Mg single atom on a free-standing 1H-MoSe2 monolayer with a single O-for-Se substitution in the top Se layer, at the saddle point for penetration through the sheet by r2SCAN+rVV10 -> nearest-neighbor Mg–Mo distance 2.65 Å, sheet distortion energy (E_dist) 6.36 eV